{"formula": "amorphous In-Ga oxide (In:Ga = 3:1)", "case": "In atom (bonded to 6 O; 2.93 Å from the defect) at interstitial H (charge +1; as a hydroxyl; nearest metals In at 2.4 Å, Ga at 2.6 Å, In at 2.7 Å, In at 2.9 Å and Ga at 3.2 Å)", "xc": "r2SCAN", "remark": "such values missed their lab check, which had only other elements; a learned potential made the glass", "quadrupole coupling constant C_Q of ¹¹⁵In [MHz]": 279, "quadrupolar asymmetry parameter ηQ": 0.43}
{"formula": "monocation [VO(C₂H₅NO₂)(OH)₂(H₂O)₂]⁺ in water solution", "case": "octahedral, singlet, ligand bound by 1 carboxyl O, protonated at amine N; ligand, in any protonation state: glycinate", "xc": "B3LYP-D4/C-PCM with 12 explicit outer waters", "mean vanadium–carboxyl oxygen bond length [Å]": 2.005, "average V=O bond length [Å]": 1.571, "average vanadium–hydroxide bond distance [Å]": 1.808, "mean V–O(H2O) bond length [Å]": 2.228, "number of solute–outer water hydrogen bonds with the solute as donor": 7, "number of H-bonds accepted by the solute from the outer waters": 4}
{"formula": "O interstitial in amorphous In-Ga-Zn-O (In:Ga:Zn = 4:1:1)", "case": "defect charge -1, three O–In bonds of 2.19, 2.20 and 2.24 Å", "xc": "r2SCAN", "remark": "a learned potential made the glass", "Bader charge on that O atom [e]": -0.92}
{"formula": "2×1-reconstructed silicon (001) surface passivated with hydrogen", "case": "reaction SnCl2(g) + H* → SnHCl2* (insertion in a surface bond) at a surface Si atom, cell area 2.36 nm²", "xc": "transition-state theory on RPBE//r2SCAN+rVV10", "remark": "not checked against measurements", "log10 of the gas-surface reaction rate per available site (s⁻¹) at a reactant partial pressure of 1 Torr and 400 °C": -11.6, "log10 of the gas-surface reaction rate per available site (s⁻¹) at a reactant partial pressure of 1 Torr and 600 °C": -8.5, "log10 of the gas-surface reaction rate per available site (s⁻¹) at a reactant partial pressure of 1 Torr and 800 °C": -6.5, "log10 of the gas-surface reaction rate per available site (s⁻¹) at a reactant partial pressure of 1 Torr and 1000 °C": -5.2}